Within r2SCAN, an antimony substitutional on phosphorus (next to 3 Al and 1 In) in Al5 In1 N3 P3 [P3m1, No. 156] (1 in 12) is found to have an average DOS within approximately ±0.4 eV of the Fermi level of 0.096 states/eV per atom. A bismuth substitutional on aluminum (site 4 of 4) in kyanite (Al2SiO5) [P-1, No. 2] (1 in 8) was studied in HSE06, where its a-axis length equals 5.763 Å, its cell length b equals 7.290 Å, its c-axis lattice parameter equals 8.171 Å, its average distance from the impurity site to the 6 nearest atoms equals 2.266 Å and its atomic volume change ΔΩ/Ω0 equals 9.342 %. A hafnium substitutional on yttrium in P3 Pd6 Y2 [P31m, No. 157] (1 in 6) was studied in r2SCAN+SOC (remark: doubtful: it includes the strain energy of another functional's geometry), where its substitution energy equals 1.9 eV. Within vdW-DF-C09, a silver substitutional on gold in Al3 Au2 Hf1 Pt1 Zr2 [Amm2, No. 38] (12.5% Ag) is found to have an average DOS within approximately ±0.4 eV of the Fermi level of 0.453 states/eV per atom. Within r2SCAN, Al1 Cl1 Hg1 S1 [P3m1, No. 156] (remark: doubtful: it relaxed to a cell whose proportions differ from the given one's by over 8%) is found to have a formation enthalpy of -1.1 eV/atom. A zinc substitutional on aluminum in Al1 As1 In3 Sb3 [P3m1, No. 156] (1 in 4) was studied in LDA, where its average DOS within approximately ±0.4 eV of the Fermi level equals 0.165 states/eV per atom. Within N12, Mo4 Nb3 W2 [P-3m1, No. 164] is found to have an average DOS within approximately ±0.4 eV of the Fermi level of 0.540 states/eV per atom. Ba1 In4 Ir1 [Pmma, No. 51] was studied in r2SCAN, where its average DOS within approximately ±0.4 eV of the Fermi level equals 0.326 states/eV per atom. Within PBEsol, a neutral tantalum-on-tungsten antisite defect in Ru6 Ta1 W1 [P4/mmm, No. 123] (32-atom cell) is found to have an average DOS within approximately ±0.4 eV of the Fermi level of 1.026 states/eV per atom. Within r2SCAN+SOC, the (001) surface of Cu1 Li2 Sn2 [I41/amd, No. 141] (9.6 Å film) is found to have a work function φ of 3.9 eV. The (11-20) surface of Cu1 Gd1 O2 [R-3m, No. 166] (7.2 Å film) was studied in HISS, where its computed band gap equals 3.8 eV. The (100) surface of Ba1 Co2 Ge2 [I4/mmm, No. 139] (9.9 Å film) was studied in HSE06, where its work function φ equals 3.6 eV. Within LDA, a zinc substitutional on aluminum (site 1 of 3) in Al1 N2 Sc1 [P2/m, No. 10] (1 in 8) is found to have a computed max. energy gap near EF of 0.772 eV and a computed HOMO-LUMO energy gap ΔEHL of 0.000 eV. Within TM, a neutral Pd vacancy (site 1 of 5) in Y3Pd12Ag [P4/mmm] (32-atom cell) is found to have an average DOS within approximately ±0.4 eV of the Fermi level of 0.689 states/eV per atom. Within TASK, F2 Ni1 S6 [C2/m, No. 12] (remark: not the ground state) is found to have a computed band gap of 1.2 eV. The (010) surface of At1 Ba2 N2 [C2/c, No. 15] (4.4 Å film) was studied in rev-vdW-DF2 (remark: doubtful: it includes the strain energy of another functional's geometry), where its surface energy γ equals 0.5 J/m^2.